Simulation summary

* Mg₂Ru₂Ga [P4/mbm, tetragonal]: DFT-r2SCAN Vzz(Mg) 1.96 ×10²¹ V/m², Mg quadrupolar asymmetry parameter ηQ 0.69, abs(CQ) for Mg 9.45 MHz, maximum magnesium nuclear quadrupole resonance (NQR) frequency 2.63 MHz, Vzz(Ru) -7.52 ×10²¹ V/m², Ru quadrupolar asymmetry parameter ηQ 0.67
* MoSb [P4/nmm, tetragonal]: r2SCAN+rVV10 modulus of elasticity in shear 38.7 GPa, Young modulus 97.6 GPa, Poisson ratio 0.26, crystal density 8.62 g cm⁻³, bulk modulus of elasticity 65.6 GPa, universal anisotropy index (5G_V/GR + KV/KR − 6) 2.6